First-principles data

With r²SCAN, we obtain for Ca₃IrCu (Pmmn) a reflection dip wavelength λ_dip of 430 nm and a reflectivity at the dip wavelength of 42 %. With r²SCAN, we obtain for Y₂PdZn₁₆ (R3m) a colour parameter L* of 79, a color coordinate a* of 2, a CIELAB b* (+ yellow, − blue) of -5 and a colour coordinate C* (CIELAB) of 5.